We ran r2SCAN on triclinic LiMgRh₂Zn₂ in P1 and found that its electronic density of states near the Fermi level (within about 0.4 eV) is 0.359 states/eV per atom and its mixing energy relative to MgRhZn and LiRhZn in the Amm2 structure is 2.078 meV atom⁻¹.
We ran r2SCAN on a neutral Pd vacancy (site 1 of 2) in Ba2Pd6SnSb in C2/m (30-atom cell, from the pure elements) and found that its E_f is 0.7 eV.
When Ge substituting for Sn in NiAs-type PtSn in P63/mmc (12.5% Ge) is calculated with optB88-vdW, the electronic density of states near the Fermi level (within about 0.4 eV) is 0.390 states/eV per atom.
When hexagonal SnSiCo₆Ge₄ in P6/mmm is calculated with r2SCAN, the crystal density is 7.965 g/cm3, the mean nearest-neighbor separation is 2.408 Å, the length of lattice vector a is 4.998 Å, the unit-cell parameter c is 7.621 Å, the mean nearest-neighbour (NN) distance of tin for a coordination number of 6 is 2.499 Å and the mean nearest-neighbour (NN) distance of silicon for a coordination number of 6 is 2.499 Å.
We ran HSE06 on tetragonal YPd₃Au₄ (100) in I4/mmm (10.2 Å slab) and found that its electronic density of states near the Fermi level (within about 0.2 eV) is 0.332 states/eV per atom.
We ran r2SCAN on a neutral gallium vacancy defect in tetragonal MnGaGe in I4/mmm (30-atom supercell, elemental reference states) and found that its E_f is 1.1 eV.
When a fluorine substitutional on oxygen (site 1 of 2) in monoclinic K₂Zn₃O₄ in C2/c (sublattice concentration 1/16) is calculated with PBEsol, the energy of substitution is 0.0 eV.
When Te substituting for At in CaHOAt in C2/m (1 in 8) is calculated with PBEsol, the computed widest band gap in the vicinity of the Fermi level is 2.001 eV and the computed highest occupied to lowest unoccupied eigenvalue gap is 0.000 eV.
We ran PBEsol on monoclinic Sr₃MgAg₈ in Cm and found that its electronic density of states near the Fermi level (within about 0.4 eV) is 0.506 states/eV per atom.
We ran HSE06 on orthorhombic ordered Ga₀.₅Al₀.₅N (010) in Pna2₁ (9.4 Å slab) and found that its surface formation energy is 2.2 J m-2.
When hexagonal Hf₂S (101̄1) in P6₃/mmc (5.6 Å slab) is calculated with r2SCAN, the electronic density of states near the Fermi level (within about 0.2 eV) is 0.914 states/eV per atom.
When Cl substituting for Se (site 4 of 7) in Hf3Ta2S3Se7 in P3m1 (1 in 21) is calculated with PET-OMAD-S (machine-learned potential) (remark: doubtful: it includes the strain energy of another functional's geometry), the energy of substitution is -0.7 eV.